Computed values

Compound, Space group, Case, Method, Remark, Result
TiV3 intermetallic, "P4/nmm, tetragonal", "(100) face, 8.9-Å-thick slab", DFT-HSE06, -, calculated bandgap energy 0.0 eV
Hf2Fe2IrRhAlIn, "I212121, orthorhombic", -, TPSS, doubtful: it includes the strain energy of another functional's geometry, Hf2Fe2IrRhAl2–Hf2Fe2IrRhIn2 mixing energy (P-4m2 endmembers as reference) 3.458 meV per atom
Cu2NiGeS4, "Fmm2, orthorhombic", -, DFT-PBEsol, doubtful, largest local spin magnetic moment μ_spin 0.234 Bohr magnetons
La2Ni2SbP, "P-6m2, hexagonal", "copper at the nickel position (next to 3 Sb), site fraction 1/8", DFT-r2SCAN, -, unit cell dimension a 4.208 Å; cell parameter along the c axis 8.492 Å; mean dopant–neighbour distance over the 3 closest atoms 2.458 Å; lattice volume change on a per-atom basis 0.660 %
Mg5Y6Bi intermetallic, "Immm, orthorhombic", "neutral yttrium vacancy defect (next to 1 Bi, 7 Mg and 6 Y), supercell of 24 atoms", DFT-r2SCAN, -, maximum atomic displacement in the host lattice 0.476 Å
gold gallium selenide (AuGaSe2), "Pna21, orthorhombic", -, DFT-HSE06, -, calculated minimum direct band gap 1.926 eV
Ti2Sn3S6Se4, "C2/m, monoclinic", -, rVV10, -, electronic DOS in a window of about ±0.4 eV centered on the Fermi energy 0.267 states/eV per atom; G_VRH 17.09 GPa; E_VRH 43.94 GPa; ν_VRH 0.285
RaI4, P-1, -, PET-MAD-S 1.6 (machine-learned potential), -, K_0 13 GPa
barium bismuth oxide (BaBi2O6), "P-31m, trigonal", "(11-20) face, 11.2-Å-thick slab", DFT-r2SCAN, -, electron affinity (EA) 5.7 eV
Mg2ZnCd2HgTe6, "Cm, monoclinic", -, DFT-PBEsol, -, electron effective mass m* 0.09 m₀
scandium nickel germanide (Sc2Ni3Ge), "P63/mmc, hexagonal", -, PET-OMat-S (machine-learned potential), -, heat of formation -0.7 eV atom⁻¹
HfZrTiS6, Cm, "sheet, 1 layer", r2SCAN+D3(BJ), -, VBM depth below vacuum 6.5 eV